Computed values

U₂SbN₂ [I4/mmm], (100) surface, 3.8 Å film / r²SCAN / vacuum work function 4.2 eV